Computed values

r2SCAN gives Mn5B6 (Cmmm) an incompressibility of 242 GPa.
r2SCAN predicts that intermetallic ThRhAl (P-62m) has an incompressibility of 124 GPa.
r2SCAN gives intermetallic TiFe14Ga (Cmmm) an incompressibility of 159 GPa.
r2SCAN gives La2Ti2O7 (Cmc21) an incompressibility of 141 GPa.
r2SCAN predicts that La2Zn2O5 (lanthanum zinc oxide) (C2/c) has an incompressibility of 111 GPa.
r2SCAN predicts that tau-boride Ni20Ti3B6 has an incompressibility of 247 GPa.
r2SCAN gives OsO2 (P42/mnm) an incompressibility of 311 GPa.
r2SCAN+rVV10 predicts that Ba3Bi4O12 (barium bismuth oxide) (Im-3m) has an incompressibility of 126 GPa.
r2SCAN gives grattarolaite (Fe3O7P) an incompressibility of 155 GPa.
r2SCAN predicts that Ta2Nb4C5 (tantalum niobium carbide) (C2/m) has an incompressibility of 258 GPa.
r2SCAN+rVV10 gives Cs3Bi7Se12 (cesium bismuth selenide) (Cm) an incompressibility of 32 GPa.
r2SCAN predicts that intermetallic BaAg2Zn3 (P6/mmm) has an incompressibility of 59 GPa.
r2SCAN+rVV10 gives Be4Te3Se (P-4m2) an incompressibility of 65 GPa.
r2SCAN gives Tl2NpF6 (thallium neptunium fluoride) (C2/c) an incompressibility of 41 GPa.
r2SCAN+U+rVV10 predicts that VBr3 (vanadium bromide) (P-1) has an incompressibility of 19 GPa.
r2SCAN+rVV10 gives Hf2ON2 (P1) an incompressibility of 231 GPa.